Relaxed structures from a DFT study of these cases:
- the (11-22)[1-100] symmetric tilt grain boundary in hcp Ru; pulled along its normal at 0 K with the lateral lattice held, 44-site bicrystal 4.7 Å across at its narrowest with boundaries 13 Å apart
- a perfect crystal of hcp Ru; pulled normal to (11-22) at 0 K with the lateral lattice held and no shear, in its smallest cell

They can include metastable forms, forms that only their symmetry keeps from distorting, and reference structures, such as a clean host or a free molecule. Many lattices were held, and may come from another functional. Learned potentials proposed many of the starting structures, and made any amorphous part.

A periodic cell (44 Ru atoms), relaxed in r2SCAN with the lattice held, which leaves a tensile stress of 0.2 GPa along z:
44
Lattice="4.6907 0 0 0 5.0553 0 0 0 25.419" pbc="T T T"
Ru 0.759 2.334 0.006
Ru 1.578 4.861 0.006
Ru 3.917 0.541 1.256
Ru 3.11 3.068 1.256
Ru 1.579 1.25 2.333
Ru 0.756 3.778 2.334
Ru 3.907 1.977 3.518
Ru 3.118 4.504 3.517
Ru 0.776 0.168 4.634
Ru 1.558 2.695 4.635
Ru 3.119 0.908 5.8
Ru 3.905 3.436 5.8
Ru 0.774 1.62 6.923
Ru 1.56 4.147 6.923
Ru 3.122 2.36 8.088
Ru 3.904 4.888 8.088
Ru 1.562 0.552 9.205
Ru 0.773 3.079 9.205
Ru 3.924 1.278 10.389
Ru 3.102 3.806 10.388
Ru 1.572 1.988 11.466
Ru 0.765 4.516 11.466
Ru 3.104 0.195 12.716
Ru 3.923 2.723 12.716
Ru 1.572 1.989 13.965
Ru 0.765 4.516 13.966
Ru 3.926 1.279 15.043
Ru 3.103 3.806 15.043
Ru 1.563 0.552 16.227
Ru 0.775 3.08 16.227
Ru 3.124 2.361 17.344
Ru 3.906 4.889 17.344
Ru 0.776 1.621 18.509
Ru 1.562 4.148 18.509
Ru 3.122 0.909 19.632
Ru 3.907 3.436 19.632
Ru 0.778 0.168 20.797
Ru 1.561 2.696 20.797
Ru 3.909 1.977 21.914
Ru 3.12 4.505 21.914
Ru 1.58 1.251 23.098
Ru 0.758 3.778 23.097
Ru 3.917 0.541 24.176
Ru 3.111 3.068 24.176

A periodic cell (44 Ru atoms), relaxed in r2SCAN with the lattice held, which leaves a tensile stress of 15.8 GPa along z:
44
Lattice="4.6907 0 0 0 5.0553 0 0 0 26.1816" pbc="T T T"
Ru 0.758 2.323 0.008
Ru 1.577 4.851 0.007
Ru 3.917 0.532 1.292
Ru 3.108 3.06 1.292
Ru 1.578 1.245 2.409
Ru 0.758 3.772 2.409
Ru 3.905 1.971 3.626
Ru 3.121 4.499 3.626
Ru 0.779 0.162 4.776
Ru 1.557 2.69 4.776
Ru 3.123 0.905 5.975
Ru 3.904 3.432 5.976
Ru 0.777 1.617 7.13
Ru 1.558 4.145 7.13
Ru 3.124 2.36 8.33
Ru 3.902 4.888 8.329
Ru 1.559 0.551 9.479
Ru 0.776 3.079 9.48
Ru 3.923 1.278 10.697
Ru 3.102 3.805 10.696
Ru 1.573 1.99 11.813
Ru 0.763 4.518 11.813
Ru 3.103 0.2 13.099
Ru 3.922 2.728 13.097
Ru 1.571 1.991 14.383
Ru 0.762 4.519 14.382
Ru 3.922 1.278 15.499
Ru 3.102 3.807 15.5
Ru 1.558 0.553 16.717
Ru 0.775 3.079 16.716
Ru 3.123 2.362 17.867
Ru 3.901 4.889 17.866
Ru 0.776 1.618 19.066
Ru 1.557 4.146 19.066
Ru 3.122 0.906 20.221
Ru 3.902 3.434 20.221
Ru 0.778 0.163 21.42
Ru 1.556 2.691 21.42
Ru 3.904 1.972 22.57
Ru 3.121 4.5 22.57
Ru 1.577 1.245 23.788
Ru 0.757 3.773 23.787
Ru 3.917 0.533 24.904
Ru 3.108 3.06 24.903

A periodic cell (44 Ru atoms), relaxed in r2SCAN with the lattice held, which leaves a tensile stress of 27.6 GPa along z:
44
Lattice="4.6907 0 0 0 5.0553 0 0 0 26.9441" pbc="T T T"
Ru 0.757 2.321 0.005
Ru 1.585 4.849 0.003
Ru 3.924 0.533 1.325
Ru 3.109 3.06 1.323
Ru 1.583 1.249 2.48
Ru 0.76 3.776 2.48
Ru 3.908 1.976 3.731
Ru 3.124 4.503 3.731
Ru 0.78 0.164 4.914
Ru 1.561 2.693 4.913
Ru 3.125 0.909 6.145
Ru 3.907 3.437 6.145
Ru 0.78 1.622 7.335
Ru 1.561 4.15 7.335
Ru 3.125 2.368 8.567
Ru 3.906 4.895 8.568
Ru 1.562 0.557 9.749
Ru 0.779 3.084 9.749
Ru 3.928 1.282 11.001
Ru 3.105 3.811 10.999
Ru 1.578 2 12.156
Ru 0.763 4.528 12.157
Ru 3.102 0.213 13.476
Ru 3.931 2.74 13.478
Ru 1.58 2.002 14.796
Ru 0.764 4.529 14.796
Ru 3.928 1.285 15.951
Ru 3.105 3.813 15.953
Ru 1.563 0.558 17.204
Ru 0.78 3.086 17.204
Ru 3.127 2.369 18.386
Ru 3.907 4.897 18.386
Ru 0.781 1.624 19.617
Ru 1.562 4.152 19.618
Ru 3.127 0.911 20.807
Ru 3.908 3.439 20.807
Ru 0.782 0.166 22.039
Ru 1.562 2.694 22.039
Ru 3.909 1.977 23.221
Ru 3.125 4.504 23.221
Ru 1.583 1.251 24.472
Ru 0.76 3.778 24.471
Ru 3.925 0.533 25.628
Ru 3.11 3.061 25.629

A periodic cell (44 Ru atoms), relaxed in r2SCAN with the lattice held, which leaves a tensile stress of 35.9 GPa along z:
44
Lattice="4.6907 0 0 0 5.0553 0 0 0 27.7067" pbc="T T T"
Ru 0.75 2.313 -0.002
Ru 1.597 4.841 0.01
Ru 3.933 0.53 1.355
Ru 3.109 3.057 1.358
Ru 1.59 1.254 2.557
Ru 0.759 3.784 2.558
Ru 3.916 1.981 3.847
Ru 3.124 4.508 3.847
Ru 0.779 0.163 5.05
Ru 1.57 2.69 5.052
Ru 3.126 0.911 6.32
Ru 3.913 3.439 6.32
Ru 0.781 1.626 7.541
Ru 1.568 4.154 7.541
Ru 3.124 2.374 8.81
Ru 3.915 4.901 8.81
Ru 1.57 0.555 10.014
Ru 0.779 3.083 10.015
Ru 3.934 1.281 11.303
Ru 3.104 3.808 11.303
Ru 1.587 2.006 12.504
Ru 0.762 4.534 12.505
Ru 3.095 0.221 13.857
Ru 3.943 2.749 13.855
Ru 1.586 2.005 15.211
Ru 0.761 4.532 15.21
Ru 3.934 1.28 16.41
Ru 3.103 3.808 16.411
Ru 1.569 0.554 17.701
Ru 0.777 3.081 17.701
Ru 3.122 2.373 18.905
Ru 3.913 4.9 18.904
Ru 0.779 1.625 20.173
Ru 1.566 4.153 20.174
Ru 3.124 0.91 21.396
Ru 3.911 3.437 21.393
Ru 0.777 0.161 22.662
Ru 1.568 2.69 22.666
Ru 3.913 1.98 23.868
Ru 3.122 4.509 23.868
Ru 1.589 1.257 25.158
Ru 0.758 3.782 25.155
Ru 3.929 0.529 26.355
Ru 3.105 3.058 26.361

A periodic cell (44 Ru atoms), relaxed in r2SCAN with the lattice held, which leaves a tensile stress of 37.7 GPa along z:
44
Lattice="4.6907 0 0 0 5.0553 0 0 0 28.4693" pbc="T T T"
Ru 1.625 5.024 0.195
Ru 4.015 0.695 1.275
Ru 3.151 3.173 1.493
Ru 0.766 3.951 2.587
Ru 1.619 1.324 2.766
Ru 3.991 2.098 3.913
Ru 3.163 4.548 4.034
Ru 0.814 0.24 5.144
Ru 1.628 2.703 5.293
Ru 3.971 3.471 6.419
Ru 3.164 0.888 6.572
Ru 0.818 1.641 7.682
Ru 1.625 4.115 7.833
Ru 3.972 4.884 8.963
Ru 3.159 2.293 9.108
Ru 0.816 3.04 10.221
Ru 1.642 0.438 10.335
Ru 3.961 1.212 11.491
Ru 3.111 3.644 11.66
Ru 0.802 4.42 12.756
Ru 1.665 1.845 12.963
Ru 3.966 2.573 14.056
Ru 3.079 0.045 14.419
Ru 0.69 4.372 15.511
Ru 1.551 1.89 15.719
Ru 3.935 1.113 16.815
Ru 3.084 3.737 16.985
Ru 0.713 2.963 18.14
Ru 1.539 0.509 18.254
Ru 3.887 4.817 19.367
Ru 3.073 2.353 19.512
Ru 0.731 1.584 20.641
Ru 1.538 4.167 20.794
Ru 3.883 3.413 21.902
Ru 3.076 0.942 22.058
Ru 0.729 0.174 23.18
Ru 1.544 2.768 23.333
Ru 3.886 2.02 24.441
Ru 3.058 4.626 24.564
Ru 0.74 3.852 25.709
Ru 1.594 1.425 25.893
Ru 3.9 0.645 26.984
Ru 3.035 3.224 27.205
Ru 0.734 2.496 28.283

A periodic cell (44 Ru atoms), relaxed in r2SCAN with the lattice held, which leaves a tensile stress of 37.1 GPa along z:
44
Lattice="4.6907 0 0 0 5.0553 0 0 0 29.2318" pbc="T T T"
Ru 1.632 0.23 0.256
Ru 4.011 0.951 1.237
Ru 3.118 3.395 1.56
Ru 0.741 4.171 2.582
Ru 1.615 1.502 2.901
Ru 3.983 2.263 3.923
Ru 3.128 4.668 4.199
Ru 0.777 0.355 5.208
Ru 1.616 2.774 5.503
Ru 3.963 3.525 6.511
Ru 3.129 0.89 6.811
Ru 0.783 1.642 7.813
Ru 1.617 4.062 8.113
Ru 3.963 4.815 9.123
Ru 3.124 2.18 9.414
Ru 0.785 2.923 10.427
Ru 1.639 0.273 10.698
Ru 3.961 1.035 11.723
Ru 3.088 3.423 12.038
Ru 0.775 4.198 13.062
Ru 1.668 1.589 13.378
Ru 3.978 2.308 14.367
Ru 3.071 4.836 14.864
Ru 0.69 4.116 15.853
Ru 1.583 1.668 16.169
Ru 3.96 0.894 17.193
Ru 3.087 3.561 17.508
Ru 0.719 2.799 18.532
Ru 1.573 0.393 18.804
Ru 3.923 4.706 19.816
Ru 3.086 2.286 20.109
Ru 0.739 1.534 21.117
Ru 1.574 4.169 21.419
Ru 3.919 3.417 22.42
Ru 3.084 0.997 22.721
Ru 0.74 0.246 23.73
Ru 1.58 2.882 24.026
Ru 3.919 2.139 25.033
Ru 3.064 4.79 25.311
Ru 0.74 4.03 26.332
Ru 1.615 1.644 26.653
Ru 3.928 0.869 27.675
Ru 3.036 3.48 27.998
Ru 0.725 2.757 28.979

A periodic cell (44 Ru atoms), relaxed in r2SCAN with the lattice held, which leaves a tensile stress of 37.8 GPa along z:
44
Lattice="4.6907 0 0 0 5.0553 0 0 0 29.9944" pbc="T T T"
Ru 1.637 0.309 0.333
Ru 4.011 1.079 1.235
Ru 3.125 3.492 1.634
Ru 0.737 4.29 2.652
Ru 1.627 1.601 3.037
Ru 3.986 2.34 4.016
Ru 3.119 4.724 4.374
Ru 0.769 0.412 5.328
Ru 1.62 2.809 5.697
Ru 3.971 3.549 6.664
Ru 3.119 0.891 7.017
Ru 0.774 1.64 7.993
Ru 1.626 4.038 8.347
Ru 3.966 4.779 9.313
Ru 3.115 2.121 9.681
Ru 0.774 2.863 10.638
Ru 1.641 0.192 10.992
Ru 3.972 0.933 11.973
Ru 3.083 3.299 12.359
Ru 0.778 4.094 13.372
Ru 1.665 1.452 13.768
Ru 3.984 2.214 14.676
Ru 3.068 4.742 15.323
Ru 0.694 3.979 16.233
Ru 1.582 1.564 16.626
Ru 3.968 0.771 17.641
Ru 3.079 3.46 18.025
Ru 0.72 2.719 19.005
Ru 1.587 0.334 19.361
Ru 3.937 4.647 20.317
Ru 3.086 2.249 20.686
Ru 0.736 1.508 21.652
Ru 1.587 4.165 22.006
Ru 3.932 3.415 22.983
Ru 3.08 1.018 23.336
Ru 0.741 0.278 24.302
Ru 1.591 2.936 24.672
Ru 3.932 2.193 25.625
Ru 3.064 4.864 25.983
Ru 0.732 4.125 26.962
Ru 1.622 1.759 27.347
Ru 3.924 0.962 28.366
Ru 3.038 3.605 28.764
Ru 0.721 2.837 29.665

A periodic cell (44 Ru atoms), relaxed in r2SCAN with the lattice held, which leaves a tensile stress of 37.6 GPa along z:
44
Lattice="4.6907 0 0 0 5.0553 0 0 0 30.3757" pbc="T T T"
Ru 1.663 0.247 0.417
Ru 4.042 1.085 1.266
Ru 3.181 3.482 1.699
Ru 0.764 4.311 2.758
Ru 1.663 1.623 3.139
Ru 4.019 2.341 4.106
Ru 3.149 4.724 4.485
Ru 0.798 0.415 5.415
Ru 1.648 2.808 5.8
Ru 4.006 3.545 6.764
Ru 3.151 0.887 7.096
Ru 0.805 1.645 8.101
Ru 1.66 4.042 8.433
Ru 3.994 4.781 9.397
Ru 3.143 2.119 9.781
Ru 0.803 2.865 10.712
Ru 1.673 0.192 11.09
Ru 4.006 0.913 12.058
Ru 3.107 3.28 12.441
Ru 0.83 4.107 13.496
Ru 1.693 1.448 13.927
Ru 4.005 2.279 14.779
Ru 3.049 4.807 15.597
Ru 0.67 3.976 16.45
Ru 1.534 1.577 16.878
Ru 3.948 0.752 17.934
Ru 3.048 3.44 18.315
Ru 0.692 2.721 19.283
Ru 1.562 0.338 19.66
Ru 3.913 4.647 20.591
Ru 3.063 2.253 20.974
Ru 0.706 1.514 21.94
Ru 1.56 4.173 22.27
Ru 3.905 3.414 23.276
Ru 3.05 1.016 23.607
Ru 0.717 0.279 24.572
Ru 1.567 2.941 24.957
Ru 3.906 2.194 25.886
Ru 3.035 4.867 26.267
Ru 0.701 4.148 27.233
Ru 1.601 1.781 27.615
Ru 3.874 0.952 28.674
Ru 3.012 3.611 29.109
Ru 0.701 2.774 29.955

A periodic cell (44 Ru atoms), relaxed in r2SCAN with the lattice held, which leaves a tensile stress of 37.8 GPa along z:
44
Lattice="4.6907 0 0 0 5.0553 0 0 0 30.1851" pbc="T T T"
Ru 1.649 0.294 0.367
Ru 4.023 1.089 1.243
Ru 3.146 3.494 1.659
Ru 0.749 4.304 2.691
Ru 1.643 1.614 3.084
Ru 4.002 2.344 4.057
Ru 3.131 4.727 4.425
Ru 0.78 0.416 5.369
Ru 1.632 2.811 5.747
Ru 3.985 3.548 6.71
Ru 3.131 0.889 7.06
Ru 0.785 1.64 8.043
Ru 1.639 4.037 8.392
Ru 3.976 4.776 9.358
Ru 3.124 2.116 9.733
Ru 0.784 2.861 10.679
Ru 1.652 0.188 11.047
Ru 3.985 0.92 12.019
Ru 3.091 3.285 12.412
Ru 0.795 4.093 13.441
Ru 1.673 1.444 13.852
Ru 3.99 2.235 14.734
Ru 3.069 4.763 15.45
Ru 0.693 3.972 16.332
Ru 1.572 1.565 16.744
Ru 3.967 0.758 17.774
Ru 3.073 3.449 18.165
Ru 0.717 2.718 19.137
Ru 1.586 0.335 19.508
Ru 3.936 4.647 20.451
Ru 3.084 2.253 20.831
Ru 0.731 1.514 21.793
Ru 1.585 4.173 22.144
Ru 3.93 3.421 23.127
Ru 3.076 1.025 23.478
Ru 0.739 0.287 24.441
Ru 1.591 2.948 24.82
Ru 3.931 2.203 25.764
Ru 3.06 4.876 26.134
Ru 0.727 4.146 27.106
Ru 1.622 1.781 27.495
Ru 3.915 0.97 28.53
Ru 3.039 3.618 28.945
Ru 0.723 2.822 29.822

A periodic cell (44 Ru atoms), relaxed in PBEsol with the lattice held, which leaves a tensile stress of 0.2 GPa along z:
44
Lattice="4.6635 0 0 0 5.026 0 0 0 25.2718" pbc="T T T"
Ru 0.761 2.326 -0.001
Ru 1.573 4.839 -0.002
Ru 3.899 0.54 1.242
Ru 3.098 3.053 1.242
Ru 1.574 1.245 2.314
Ru 0.76 3.758 2.313
Ru 3.89 1.966 3.488
Ru 3.107 4.48 3.488
Ru 0.778 0.168 4.601
Ru 1.556 2.681 4.601
Ru 3.108 0.901 5.757
Ru 3.889 3.414 5.757
Ru 0.776 1.608 6.875
Ru 1.558 4.121 6.876
Ru 3.11 2.34 8.032
Ru 3.887 4.854 8.032
Ru 1.559 0.542 9.144
Ru 0.775 3.055 9.144
Ru 3.906 1.263 10.319
Ru 3.091 3.776 10.32
Ru 1.568 1.968 11.391
Ru 0.766 4.481 11.39
Ru 3.092 0.182 12.634
Ru 3.905 2.695 12.634
Ru 1.567 1.967 13.878
Ru 0.766 4.48 13.878
Ru 3.906 1.262 14.949
Ru 3.091 3.775 14.949
Ru 1.558 0.541 16.124
Ru 0.775 3.054 16.124
Ru 3.11 2.34 17.236
Ru 3.887 4.853 17.236
Ru 0.776 1.607 18.393
Ru 1.558 4.12 18.393
Ru 3.108 0.9 19.511
Ru 3.89 3.413 19.511
Ru 0.778 0.167 20.668
Ru 1.556 2.68 20.668
Ru 3.891 1.966 21.78
Ru 3.107 4.478 21.78
Ru 1.574 1.244 22.955
Ru 0.76 3.758 22.955
Ru 3.9 0.54 24.027
Ru 3.099 3.053 24.026

A periodic cell (44 Ru atoms), relaxed in PBEsol with the lattice held, which leaves a tensile stress of 16.4 GPa along z:
44
Lattice="4.6635 0 0 0 5.026 0 0 0 26.0299" pbc="T T T"
Ru 0.752 2.322 -0.002
Ru 1.565 4.835 -0.001
Ru 3.892 0.538 1.277
Ru 3.088 3.051 1.277
Ru 1.565 1.245 2.388
Ru 0.752 3.758 2.387
Ru 3.879 1.966 3.594
Ru 3.101 4.479 3.594
Ru 0.772 0.167 4.741
Ru 1.545 2.68 4.741
Ru 3.102 0.903 5.93
Ru 3.878 3.416 5.93
Ru 0.77 1.61 7.081
Ru 1.547 4.123 7.081
Ru 3.103 2.346 8.27
Ru 3.877 4.859 8.27
Ru 1.547 0.547 9.417
Ru 0.769 3.06 9.417
Ru 3.896 1.267 10.624
Ru 3.084 3.78 10.624
Ru 1.561 1.974 11.734
Ru 0.756 4.487 11.734
Ru 3.084 0.19 13.013
Ru 3.897 2.703 13.013
Ru 1.56 1.974 14.292
Ru 0.756 4.487 14.292
Ru 3.896 1.267 15.402
Ru 3.084 3.78 15.403
Ru 1.547 0.546 16.609
Ru 0.769 3.059 16.609
Ru 3.103 2.345 17.756
Ru 3.877 4.858 17.756
Ru 0.77 1.61 18.945
Ru 1.546 4.122 18.945
Ru 3.101 0.902 20.096
Ru 3.878 3.415 20.096
Ru 0.771 0.166 21.285
Ru 1.545 2.679 21.285
Ru 3.879 1.965 22.432
Ru 3.101 4.478 22.432
Ru 1.564 1.245 23.639
Ru 0.752 3.758 23.639
Ru 3.892 0.538 24.749
Ru 3.087 3.051 24.749

A periodic cell (44 Ru atoms), relaxed in PBEsol with the lattice held, which leaves a tensile stress of 28.7 GPa along z:
44
Lattice="4.6635 0 0 0 5.026 0 0 0 26.7881" pbc="T T T"
Ru 0.747 2.313 -0.001
Ru 1.568 4.826 0
Ru 3.894 0.531 1.313
Ru 3.084 3.044 1.314
Ru 1.565 1.241 2.464
Ru 0.75 3.755 2.463
Ru 3.879 1.961 3.702
Ru 3.1 4.473 3.703
Ru 0.77 0.161 4.882
Ru 1.545 2.674 4.882
Ru 3.1 0.897 6.104
Ru 3.877 3.411 6.103
Ru 0.769 1.606 7.288
Ru 1.545 4.119 7.289
Ru 3.101 2.343 8.51
Ru 3.877 4.856 8.51
Ru 1.547 0.542 9.689
Ru 0.768 3.056 9.689
Ru 3.896 1.263 10.928
Ru 3.081 3.775 10.93
Ru 1.562 1.973 12.08
Ru 0.752 4.486 12.078
Ru 3.078 0.191 13.394
Ru 3.9 2.704 13.393
Ru 1.561 1.973 14.707
Ru 0.751 4.486 14.708
Ru 3.896 1.263 15.858
Ru 3.081 3.776 15.857
Ru 1.546 0.543 17.097
Ru 0.767 3.056 17.097
Ru 3.101 2.343 18.277
Ru 3.876 4.856 18.276
Ru 0.768 1.606 19.499
Ru 1.545 4.119 19.498
Ru 3.1 0.898 20.683
Ru 3.877 3.411 20.683
Ru 0.769 0.161 21.904
Ru 1.544 2.674 21.905
Ru 3.878 1.961 23.084
Ru 3.099 4.474 23.084
Ru 1.564 1.242 24.322
Ru 0.75 3.755 24.323
Ru 3.894 0.531 25.474
Ru 3.084 3.044 25.473

A periodic cell (44 Ru atoms), relaxed in PBEsol with the lattice held, which leaves a tensile stress of 37.4 GPa along z:
44
Lattice="4.6635 0 0 0 5.026 0 0 0 27.5462" pbc="T T T"
Ru 3.898 0.525 1.343
Ru 3.079 3.039 1.342
Ru 1.567 1.243 2.535
Ru 0.745 3.755 2.538
Ru 3.88 1.96 3.81
Ru 3.095 4.474 3.81
Ru 0.763 0.155 5.017
Ru 1.547 2.669 5.016
Ru 3.096 0.895 6.271
Ru 3.878 3.407 6.273
Ru 0.764 1.604 7.491
Ru 1.546 4.118 7.49
Ru 3.095 2.344 8.745
Ru 3.879 4.856 8.747
Ru 1.547 0.538 9.952
Ru 0.762 3.05 9.953
Ru 3.898 1.255 11.228
Ru 3.076 3.769 11.224
Ru 1.565 1.973 12.418
Ru 0.746 4.485 12.422
Ru 3.068 0.193 13.767
Ru 3.907 2.706 13.771
Ru 1.567 1.973 15.117
Ru 0.748 4.485 15.115
Ru 3.899 1.255 16.307
Ru 3.077 3.768 16.313
Ru 1.549 0.537 17.584
Ru 0.763 3.049 17.582
Ru 3.096 2.342 18.789
Ru 3.88 4.854 18.79
Ru 0.766 1.603 20.044
Ru 1.547 4.117 20.046
Ru 3.097 0.894 21.265
Ru 3.879 3.406 21.262
Ru 0.764 0.155 22.518
Ru 1.548 2.669 22.519
Ru 3.881 1.959 23.725
Ru 3.096 4.473 23.726
Ru 1.568 1.242 25.001
Ru 0.746 3.754 24.996
Ru 3.899 0.524 26.191
Ru 3.08 3.038 26.194
Ru 0.737 2.303 27.54
Ru 1.576 4.817 27.539

A periodic cell (44 Ru atoms), relaxed in PBEsol with the lattice held, which leaves a tensile stress of 40.6 GPa along z:
44
Lattice="4.6635 0 0 0 5.026 0 0 0 28.3044" pbc="T T T"
Ru 0.714 2.45 -0.003
Ru 3.888 0.66 1.309
Ru 3.054 3.133 1.485
Ru 0.727 3.876 2.483
Ru 1.569 1.303 2.732
Ru 3.908 2.05 3.873
Ru 3.095 4.506 3.966
Ru 0.763 0.226 5.118
Ru 1.571 2.68 5.231
Ru 3.897 3.447 6.375
Ru 3.093 0.884 6.516
Ru 0.761 1.618 7.629
Ru 1.566 4.082 7.768
Ru 3.903 4.849 8.912
Ru 3.097 2.277 9.025
Ru 0.765 3.023 10.177
Ru 1.577 0.454 10.269
Ru 3.903 1.201 11.413
Ru 3.062 3.653 11.657
Ru 0.727 4.397 12.657
Ru 1.561 1.843 12.835
Ru 3.051 0.052 14.149
Ru 3.927 2.596 14.148
Ru 1.562 1.842 15.461
Ru 0.73 4.396 15.635
Ru 3.065 3.652 16.64
Ru 3.905 1.197 16.877
Ru 1.58 0.45 18.025
Ru 0.77 3.017 18.113
Ru 3.101 2.271 19.268
Ru 3.906 4.841 19.376
Ru 1.569 4.074 20.524
Ru 0.766 1.609 20.659
Ru 3.098 0.875 21.775
Ru 3.902 3.437 21.912
Ru 1.575 2.67 23.054
Ru 0.769 0.216 23.168
Ru 3.099 4.494 24.323
Ru 3.912 2.038 24.414
Ru 1.572 1.29 25.558
Ru 0.73 3.868 25.808
Ru 3.059 3.124 26.8
Ru 3.894 0.656 26.989
Ru 1.593 4.931 28.285

A periodic cell (44 Ru atoms), relaxed in PBEsol with the lattice held, which leaves a tensile stress of 40.4 GPa along z:
44
Lattice="4.6635 0 0 0 5.026 0 0 0 29.0626" pbc="T T T"
Ru 3.888 0.853 1.29
Ru 3.054 3.296 1.604
Ru 0.723 4.057 2.478
Ru 1.575 1.44 2.865
Ru 3.927 2.178 3.92
Ru 3.082 4.594 4.099
Ru 0.761 0.322 5.194
Ru 1.592 2.732 5.447
Ru 3.918 3.493 6.465
Ru 3.086 0.884 6.752
Ru 0.754 1.606 7.764
Ru 1.585 4.024 8.049
Ru 3.923 4.785 9.069
Ru 3.092 2.168 9.323
Ru 0.75 2.922 10.416
Ru 1.594 0.312 10.597
Ru 3.906 1.051 11.652
Ru 3.052 3.461 12.036
Ru 0.72 4.219 12.915
Ru 1.556 1.638 13.222
Ru 3.927 2.378 14.53
Ru 3.01 4.84 14.525
Ru 1.559 1.641 15.825
Ru 0.723 4.222 16.131
Ru 3.056 3.464 17.012
Ru 3.908 1.053 17.389
Ru 1.596 0.315 18.45
Ru 0.753 2.923 18.624
Ru 3.096 2.168 19.72
Ru 3.925 4.783 19.97
Ru 1.588 4.022 20.992
Ru 0.757 1.603 21.275
Ru 3.089 0.881 22.289
Ru 3.921 3.49 22.574
Ru 1.594 2.727 23.592
Ru 0.764 0.318 23.846
Ru 3.084 4.59 24.941
Ru 3.93 2.173 25.118
Ru 1.577 1.435 26.176
Ru 0.724 4.052 26.562
Ru 3.056 3.293 27.435
Ru 3.89 0.851 27.75
Ru 1.595 0.114 29.047
Ru 0.675 2.68 29.052

A periodic cell (44 Ru atoms), relaxed in PBEsol with the lattice held, which leaves a tensile stress of 40.5 GPa along z:
44
Lattice="4.6635 0 0 0 5.026 0 0 0 29.8207" pbc="T T T"
Ru 3.873 0.963 1.298
Ru 3.066 3.38 1.749
Ru 0.725 4.17 2.537
Ru 1.578 1.527 3.023
Ru 3.935 2.25 4.027
Ru 3.071 4.649 4.265
Ru 0.757 0.374 5.334
Ru 1.599 2.767 5.641
Ru 3.927 3.521 6.615
Ru 3.082 0.892 6.959
Ru 0.75 1.605 7.933
Ru 1.596 4.001 8.278
Ru 3.932 4.755 9.25
Ru 3.091 2.122 9.559
Ru 0.743 2.872 10.628
Ru 1.608 0.245 10.865
Ru 3.915 0.969 11.87
Ru 3.063 3.35 12.355
Ru 0.741 4.14 13.143
Ru 1.55 1.528 13.597
Ru 3.914 2.242 14.895
Ru 2.911 4.654 14.9
Ru 1.547 1.523 16.205
Ru 0.74 4.134 16.658
Ru 3.063 3.343 17.445
Ru 3.915 0.961 17.933
Ru 1.608 0.238 18.937
Ru 0.742 2.865 19.175
Ru 3.091 2.114 20.243
Ru 3.933 4.748 20.552
Ru 1.597 3.994 21.525
Ru 0.752 1.596 21.869
Ru 3.083 0.883 22.844
Ru 3.928 3.512 23.189
Ru 1.6 2.759 24.16
Ru 0.759 0.366 24.47
Ru 3.073 4.641 25.537
Ru 3.938 2.242 25.774
Ru 1.58 1.518 26.781
Ru 0.729 4.163 27.267
Ru 3.07 3.372 28.054
Ru 3.878 0.959 28.511
Ru 1.577 0.243 29.799
Ru 0.574 2.858 29.814

A periodic cell (44 Ru atoms), relaxed in PBEsol with the lattice held, which leaves a tensile stress of 40.5 GPa along z:
44
Lattice="4.6635 0 0 0 5.026 0 0 0 28.6835" pbc="T T T"
Ru 1.594 0.017 -0.002
Ru 0.697 2.572 0.001
Ru 3.889 0.764 1.305
Ru 3.053 3.22 1.556
Ru 0.723 3.971 2.482
Ru 1.571 1.374 2.806
Ru 3.92 2.118 3.903
Ru 3.091 4.553 4.037
Ru 0.765 0.282 5.162
Ru 1.584 2.712 5.347
Ru 3.91 3.477 6.422
Ru 3.091 0.889 6.638
Ru 0.76 1.619 7.697
Ru 1.579 4.058 7.913
Ru 3.916 4.824 8.988
Ru 3.096 2.226 9.174
Ru 0.759 2.981 10.298
Ru 1.589 0.389 10.434
Ru 3.904 1.134 11.53
Ru 3.055 3.561 11.857
Ru 0.722 4.313 12.781
Ru 1.558 1.742 13.035
Ru 3.926 2.489 14.341
Ru 3.029 4.96 14.341
Ru 1.559 1.741 15.645
Ru 0.723 4.312 15.898
Ru 3.056 3.56 16.823
Ru 3.904 1.132 17.148
Ru 1.589 0.387 18.246
Ru 0.76 2.978 18.379
Ru 3.098 2.222 19.503
Ru 3.917 4.82 19.69
Ru 1.579 4.053 20.764
Ru 0.76 1.615 20.98
Ru 3.092 0.885 22.039
Ru 3.912 3.473 22.256
Ru 1.585 2.707 23.329
Ru 0.765 0.279 23.518
Ru 3.092 4.55 24.641
Ru 3.921 2.116 24.776
Ru 1.572 1.371 25.873
Ru 0.724 3.97 26.2
Ru 3.054 3.219 27.123
Ru 3.891 0.764 27.379

A periodic cell (44 Ru atoms), relaxed in PBEsol with the lattice held, which leaves a tensile stress of 40.7 GPa along z:
44
Lattice="4.6635 0 0 0 5.026 0 0 0 28.4939" pbc="T T T"
Ru 1.597 4.98 0.003
Ru 3.896 0.703 1.302
Ru 3.061 3.164 1.527
Ru 0.731 3.912 2.48
Ru 1.574 1.324 2.771
Ru 3.92 2.07 3.893
Ru 3.099 4.516 4.001
Ru 0.771 0.243 5.144
Ru 1.584 2.684 5.291
Ru 3.909 3.451 6.4
Ru 3.098 0.878 6.575
Ru 0.767 1.61 7.663
Ru 1.577 4.063 7.837
Ru 3.915 4.83 8.95
Ru 3.103 2.247 9.093
Ru 0.768 2.999 10.236
Ru 1.588 0.419 10.344
Ru 3.907 1.166 11.467
Ru 3.063 3.607 11.75
Ru 0.729 4.353 12.714
Ru 1.564 1.791 12.927
Ru 3.93 2.542 14.233
Ru 3.044 5.019 14.235
Ru 1.562 1.79 15.544
Ru 0.727 4.352 15.76
Ru 3.062 3.605 16.72
Ru 3.907 1.165 17.009
Ru 1.587 0.418 18.128
Ru 0.767 2.998 18.241
Ru 3.101 2.245 19.381
Ru 3.914 4.83 19.53
Ru 1.577 4.063 20.639
Ru 0.765 1.612 20.816
Ru 3.097 0.879 21.9
Ru 3.908 3.454 22.081
Ru 1.582 2.687 23.187
Ru 0.768 0.247 23.339
Ru 3.097 4.521 24.477
Ru 3.919 2.077 24.592
Ru 1.573 1.331 25.708
Ru 0.728 3.918 26.005
Ru 3.057 3.17 26.958
Ru 3.893 0.708 27.18
Ru 0.71 2.505 28.489
